Computed values

## SrHfBi2Sb2 in Aem2
GGA-PBEsol results
longest distance from Sr to its first shell of neighbours: 3.615 Å

## Ge3Si5 in Cm, at 8 GPa
r²SCAN results
lattice constant a: 14.15 Å
lattice constant b: 3.789 Å
lattice constant c: 6.552 Å
density: 3.823 g/cm³
mean distance to the nearest neighbour: 2.316 Å
shortest distance from Ge to its first shell of neighbours: 2.326 Å

## Ti2SnMoS8 in P3m1
PBE+D3(BJ) results
energy of formation: -0.90 eV per atom

## SnWS3Se in P3m1, +2% biaxial strain in the (0001) plane, other dimensions held
PBE+D3(BJ) results
energy relative to the unstrained cell: 11.02 meV/atom
mean in-plane stress, positive in tension: 4.363 GPa

## FeSi-type RuSi
DFT-LDA results
volume: 12.8 Å³ per atom

## Nb4AsP3 in Cm
r²SCAN results
remark: doubtful: it includes the strain energy of another functional's geometry
energy relative to the C2 order: -5.842 meV/atom

## Ge9Sn in R3m
GFN1-xTB (tight binding) results
elastic constant C33: 121.0 GPa
elastic constant C44: 28.21 GPa
Poisson's ratio (Hill average): 0.309
Vickers hardness (empirical estimate): 4.464 GPa
longitudinal speed of sound in a polycrystal: 4.571 km/s
transverse speed of sound in a polycrystal: 2.404 km/s

## BaSrHfTiO6 in F-43m, -2.25% biaxial strain in the (001) plane
GGA-PBEsol results
energy relative to the unstrained cell: 17.63 meV/atom
mean in-plane stress, positive in tension: -9.816 GPa

## MgZrH6 in R-3m
GGA-PBE results
remark: doubtful: the k-mesh, or the interpolation on it, may be too coarse
density of states within about 0.2 eV of the Fermi level: 0.043 states/eV per atom

## TiGe in R-3m
GGA-PBE results
density of states within about 0.2 eV of the Fermi level: 0.939 states/eV per atom
mean Fermi velocity: 3.606 10⁵ m/s

## In2GaP3 in Cm, -1.5% biaxial strain in the (001) plane
GLLB-SC results
computed smallest direct gap: 1.836 eV

## Nb5C2N3 in Immm, +2.4% biaxial strain in the (001) plane, other dimensions held
GGA-PBE results
density of states within about 0.2 eV of the Fermi level: 0.447 states/eV per atom
energy relative to the unstrained cell: 25.70 meV/atom
mean in-plane stress, positive in tension: 15.04 GPa